DFT results

| Compound | Symmetry | Case | Method | Result |
|---|---|---|---|---|
| AuNa4Br2Cl | P2/m | - | GGA-PBEsol | transverse elastic wave velocity in the polycrystal 1.691 km s⁻¹; Debye temperature from elastic constants 191.3 K |
| Pd4Ni | I4/mmm | - | r²SCAN | transverse elastic wave velocity in the polycrystal 2.382 km s⁻¹; Debye temperature from elastic constants 329.4 K |
| CsAuHgTe2 | Cmme | - | GGA-PBEsol | transverse elastic wave velocity in the polycrystal 0.768 km s⁻¹; Debye temperature from elastic constants 78.20 K |
| AlGa5PAs5 | P3m1 | - | GGA-PBEsol | transverse elastic wave velocity in the polycrystal 2.976 km s⁻¹; Debye temperature from elastic constants 349.9 K |
| Zn3Cd3S2Se4 | Cm | - | GGA-PBEsol | transverse elastic wave velocity in the polycrystal 2.010 km s⁻¹; Debye temperature from elastic constants 233.0 K |
| AgPt2Pd6 | Immm | - | EAM (force field) | transverse elastic wave velocity in the polycrystal 1.985 km s⁻¹; Debye temperature from elastic constants 271.3 K |
| RhMo2NbTa2 | I4/mmm | - | PET-MAD-S 1.6 (machine-learned potential) | transverse elastic wave velocity in the polycrystal 2.517 km s⁻¹; Debye temperature from elastic constants 329.8 K |
| LiY3La2S8 | P1 | - | GGA-PBEsol | transverse elastic wave velocity in the polycrystal 2.920 km s⁻¹; Debye temperature from elastic constants 352.3 K |
| Nb6RuIr | Pm-3 | - | PET-OMAD-S (machine-learned potential) | transverse elastic wave velocity in the polycrystal 2.743 km s⁻¹; Debye temperature from elastic constants 358.0 K |
| Li2NaInI4 | P2/m | - | GGA-PBEsol | transverse elastic wave velocity in the polycrystal 1.442 km s⁻¹; Debye temperature from elastic constants 152.4 K |
| BaSr3AsBiO | I4mm | - | GGA-PBEsol | transverse elastic wave velocity in the polycrystal 2.191 km s⁻¹; Debye temperature from elastic constants 232.5 K |
| NaCs2AsBr2Cl4 | I4/mmm | - | LDA | transverse elastic wave velocity in the polycrystal 1.875 km s⁻¹; Debye temperature from elastic constants 204.4 K |
| NbPb2YO6 | C2/m | - | GGA-PBEsol | transverse elastic wave velocity in the polycrystal 2.503 km s⁻¹; Debye temperature from elastic constants 345.9 K |
| MoAs2 (molybdenum diarsenide) | C2/m | C2 before optimization | GGA-PBEsol | transverse elastic wave velocity in the polycrystal 3.414 km s⁻¹; Debye temperature from elastic constants 442.1 K |
| GeSi5 | P3m1 | - | GGA-PBEsol | transverse elastic wave velocity in the polycrystal 4.577 km s⁻¹; Debye temperature from elastic constants 551.6 K |
| Be2PN3 | Cmc21 | - | r²SCAN | transverse elastic wave velocity in the polycrystal 7.760 km s⁻¹; Debye temperature from elastic constants 1282 K |
| K2AlTlTe4 | I-42m | - | PET-OMAD-S+D3(BJ) (machine-learned potential) | transverse elastic wave velocity in the polycrystal 1.633 km s⁻¹; Debye temperature from elastic constants 173.7 K |
| AgPd3ZrHf | Imm2 | - | SevenNet-0 (machine-learned potential) | transverse elastic wave velocity in the polycrystal 1.517 km s⁻¹; Debye temperature from elastic constants 196.4 K |
| Al2InSc3N6 | Pmmm | - | GGA-PBEsol | transverse elastic wave velocity in the polycrystal 5.476 km s⁻¹; Debye temperature from elastic constants 821.2 K |
| AuSrBaO2I | C2/m | - | GGA-PBEsol | transverse elastic wave velocity in the polycrystal 1.592 km s⁻¹; Debye temperature from elastic constants 180.0 K; directional harmonic mean hole mass ⟨1/m_h*⟩⁻¹ 4.205 m_0 |
| BeZn3Se2STe | Cm | - | GGA-PBEsol | transverse elastic wave velocity in the polycrystal 2.528 km s⁻¹; Debye temperature from elastic constants 302.5 K |
| CdMgAs4 | F222 | - | GGA-PBEsol | transverse elastic wave velocity in the polycrystal 1.875 km s⁻¹; Debye temperature from elastic constants 216.1 K |
| Al4InP5 | Cm | - | SevenNet-l3i5 (machine-learned potential) | transverse elastic wave velocity in the polycrystal 3.676 km s⁻¹; Debye temperature from elastic constants 436.4 K |
| Zn3Co4Fe | P4/mmm | - | GGA-PBEsol | transverse elastic wave velocity in the polycrystal 3.033 km s⁻¹; Debye temperature from elastic constants 450.9 K |
| KTlSeS | Ima2 | - | PET-OMAD-S (machine-learned potential) | transverse elastic wave velocity in the polycrystal 1.413 km s⁻¹; Debye temperature from elastic constants 156.4 K |
| PtZr2HfS8 | C2/m | - | r²SCAN | transverse elastic wave velocity in the polycrystal 2.324 km s⁻¹; Debye temperature from elastic constants 272.2 K |
| Be2Si2Bi3Sb | C2 | - | PET-OMAD-S (machine-learned potential) | transverse elastic wave velocity in the polycrystal 2.101 km s⁻¹; Debye temperature from elastic constants 234.6 K |
| Bi2ScYO8 | P2 | - | GGA-PBEsol | transverse elastic wave velocity in the polycrystal 2.349 km s⁻¹; Debye temperature from elastic constants 331.0 K |
| LiCsTeBr4Cl2 | C2 | - | GGA-PBEsol | transverse elastic wave velocity in the polycrystal 1.129 km s⁻¹; Debye temperature from elastic constants 114.4 K |
| Al6GaAs5P2 | R3m | - | GGA-PBEsol | transverse elastic wave velocity in the polycrystal 3.416 km s⁻¹; Debye temperature from elastic constants 403.2 K |
| AlCuPtRh | Pmmm | - | GGA-PBEsol | transverse elastic wave velocity in the polycrystal 2.504 km s⁻¹; Debye temperature from elastic constants 354.5 K |
| Ni4Ti2ZrHfGe4 | Pm | - | PET-OMat-S (machine-learned potential) | transverse elastic wave velocity in the polycrystal 3.211 km s⁻¹; Debye temperature from elastic constants 421.6 K |